LDA run on NbZrCN [P4/mmm], -0.5% uniaxial strain along [100] finished: volume = 11 A^3/atom
LDA run on ordered SnS1.25Se0.75 [No. 156], (0001) plane strained biaxially by +2% finished: volume = 23 A^3/atom
r2SCAN run on Ga2In3N4As [No. 44] finished: volume = 16 A^3/atom
PET-OMat-S (machine-learned potential) run on Ba2MnFeO6 [P4/mmm] finished: volume = 13 A^3/atom